First-principles data

Within DFT-PBEsol, the (111) Sc2Ir6B surface (Fm-3m, no. 225) (slab thickness = 9.2 Å) is found to have a work function of 5.2 eV. The (110) surface of Hf5In3 (P4/mmm) (10.9 Å film) was studied in BEEF-vdW, where its work function equals 4.1 eV. the (101) Ag5Cu2 surface (I4/mmm, no. 139) (slab thickness = 11.3 Å) was studied in DFT (r2SCAN), where its work function equals 4.2 eV. the (010) CuPtSb surface (Cmce, no. 64) (slab thickness = 12.0 Å) was studied in HSE12s, where its work function equals 4.9 eV.